{"formula": "low-temperature LaIr2Si2", "xc": "GGA-PBE", "energy of formation [eV/atom]": -1.04}
{"formula": "KMg2InCl6", "sg": "Pmn21", "xc": "G0W0 from r2SCAN", "calculated excess of the least direct gap over the band gap by G0W0, before the exciton [eV]": 0.03}
{"formula": "HoScO2Br2", "sg": "Pmmn", "xc": "r2SCAN+rVV10", "remark": "4f levels left out", "calculated band gap [eV]": 3.34}
{"formula": "LiPtAl2", "sg": "Fm-3m", "xc": "r²SCAN", "bulk modulus [GPa]": 137}